DFT results

DFT-PBEsol predicts that the (10-10) surface of WMo2 in P-3m1 (15.4 Å film) has a density of states within about 0.2 eV of the Fermi level of 0.633 states/eV per atom.
DFT-PBEsol predicts that Li2TaNbO6 in R-3 has an elastic constant C13 of 102.1 GPa, an elastic constant C33 of 283.2 GPa, an elastic constant C44 of 110.7 GPa, a Poisson's ratio (Hill average) of 0.224, a longitudinal speed of sound in a polycrystal of 6.801 km/s and a transverse speed of sound in a polycrystal of 4.055 km/s.
PBE+D3(BJ) predicts that a (111)-oriented LaIn3 surface in Pm-3m (13.9-Å-thick slab) has a density of states within about 0.2 eV of the Fermi level of 0.571 states/eV per atom.
HSE06@PBE predicts that a (100)-oriented tetragonal zirconia surface (9.0-Å-thick slab) has a calculated band gap of 4.89 eV. In the lab, bulk ZrO2 (tetragonal, P42/nmc) shows a band gap of 5.8 eV.
DFT-PBEsol predicts that MnFe2Co2 in Imm2 (remark: doubtful) has a density of states within about 0.4 eV of the Fermi level of 1.521 states/eV per atom, a spin polarisation near the Fermi level of 0.91 % and a largest spin moment on one atom of 1.606 μB.
DFT-PBE predicts that a (110)-oriented Fe2Co surface in Cmme (4.6-Å-thick slab) has a surface energy of 2.49 J/m2.
MACE-MPA-0 (machine-learned potential) gives K2Bi2SnS6 in P-31m a bulk modulus of 26 GPa.
DFT-HSE06 gives Mg3FeF8 in Cmmm a calculated gap between filled and empty levels of 4.393 eV and a largest spin moment on one atom of 3.739 μB.